Calculated properties

Q: What does MACE-MPA-0 (machine-learned potential) give for tetragonal CuPt4Co3 [P4/mmm]?
A: The bulk modulus is 221 GPa.

Q: What does DFT (LDA) give for hexagonal PbPd2 [P63/mmc]?
A: The density of states within about 0.2 eV of the Fermi level is 0.527 states/eV per atom.